Computed values

When manganese metagermanate ilmenite is calculated with HSE, the highest zone-centre vibrational wavenumber from HSE06, excluding the LO shift is 712 cm⁻¹, the absolute Raman efficiency of the dominant line above 50 cm⁻¹ at the HSE06 level is 172.0 10⁻⁹ per cm and steradian, the HSE06 Raman efficiency summed over all non-longitudinal modes above 50 cm⁻¹ is 261.0 10⁻⁹ per cm and steradian, the area of the most intense Raman band as a percentage of the total spectral area (HSE06) is 66 % and the frequency of the highest-intensity Raman-active mode at the HSE06 level is 712 cm⁻¹.

We ran HSE on Ba$_{2}$ZnSe$_{3}$ (space group No. 62) and found that its lattice thermal conductivity along the most conductive direction at 300 K from the Boltzmann transport equation with HSE06 is 1.63 W/mK.

When Sc$_{4}$Hf$_{3}$O$_{12}$ (space group No. 2) is calculated with r²SCAN, the mass per unit volume is 6.83 g/cm³, the formation energy ΔE$_{cp}$ relative to the most competing phases is 16 meV/atom and the cohesive energy is 7.46 eV/atom.

When SrMgPt (space group No. 62) is calculated with r²SCAN, the transport spin polarisation P$_{t}$ (negative for minority spin) is 0.00 %, the lowest intraband plasma frequency over all polarization directions is 3.36 eV, the maximum directional plasma frequency ω$_{p}$,max is 4.06 eV, the ρλ figure of merit is 24.1 10⁻¹⁶ Ω m², the best-axis ρλ product is 19.8 10⁻¹⁶ Ω m² and the ρ$_{0λ}$ along the worst transport axis is 27.8 10⁻¹⁶ Ω m².

When dolomite CaMg(CO3)2 (space group R-3) is calculated with r²SCAN, the mass per unit volume is 2.88 g/cm³, the formation energy ΔE$_{cp}$ relative to the most competing phases is -6 meV/atom and the cohesive energy is 5.93 eV/atom. In experiments on it, the density is 2.9 g/cm³ (dolomite, specific gravity).

We ran r2SCAN+rVV10 on Rb$_{4}$MgCl$_{6}$ (space group No. 167) and found that its volume is 30.2 Å³ per atom.

We ran HSE on TlPbPS4 (space group Pnma) and found that its computed lowest direct bandgap is 2.76 eV.

When La$_{3}$Te$_{4}$ (space group No. 220) is calculated with the bands' velocities (r2SCAN, with PBEsol's spin-orbit correction), the Drude plasma energy at the r2SCAN level, with any correction for the spin-orbit interaction is 1.99 eV.

When BaYAgSe$_{3}$ (space group No. 63) is calculated with r2SCAN+rVV10, the shear modulus G is 27 GPa and the modulus of elasticity in tension is 69 GPa.

When YAlGe (space group Cmcm) is calculated with r²SCAN, the B$_{0}$ is 88 GPa.

We ran r²SCAN on Ba$_{6}$Bi$_{6}$O$_{17}$ (space group No. 71) and found that its magnetic moment per atom is 0.00 μ_B/atom.

We ran G0W0 with the Bethe-Salpeter equation (from r2SCAN) on Te$_{3}$SeO$_{8}$ (space group No. 2) and found that its computed E$_{g}$^opt (G0W0+BSE) is 4.01 eV, its lowest zero-momentum exciton energy E$_{X}$ (G0W0/BSE) is 4.04 eV and its computed exciton binding energy E$_{b}$ accounted for in the optical band gap is 0.42 eV.

We ran Boltzmann equation in r2SCAN, with Be's mass set to 65.4 on Cu$_{2}$BeGeTe$_{4}$ (space group No. 82) (temperature: 300, mass of: Be, mass: 65.4) and found that its directionally averaged κ$_{L}$ at 300 K from the r2SCAN phonon BTE with one element's mass altered is 11.19 W/mK, its r2SCAN Boltzmann-transport lattice thermal conductivity κ$_{l}$ along the best-conducting direction at 300 K after mass substitution on one element is 11.43 W/mK, its r2SCAN BTE phonon thermal conductivity κ$_{ph}$ in the direction of poorest heat conduction at 300 K, with one element assigned a different mass is 10.71 W/mK, its r2SCAN-BTE phonon thermal conductivity anisotropy factor (highest/lowest direction) at 300 K after changing the atomic mass of one element is 1.07, its mean phonon thermal conductivity of the isotopically pure crystal at 300 K from the Boltzmann transport equation in r2SCAN, with the mass of one element altered is 11.46 W/mK and its mean fractional linewidth ⟨Γ/ω⟩ at T = 300 K from the phonon BTE (r2SCAN, one element assigned a different mass) is 0.93 %.

We ran r2SCAN+rVV10 on the (11$\bar{2}$2) surface plane of Na$_{7}$Cd$_{2}$ (space group No. 164) (remark: perhaps lowered by a distortion) and found that its surface energy σ is 0.35 J/m2.

We ran Meep, on r2SCAN+rVV10 with the gap of HSE06 on LiSnP (space group No. 186) and found that its extinction ratio of the wire grid at 193 nm is 14.9 dB and its wire-grid polarizer transmittance at 193 nm is 33 %.

We ran HSE on HgGa$_{4}$As$_{4}$Se (space group No. 160) and found that its computed VBM–CBM gap is 0.87 eV.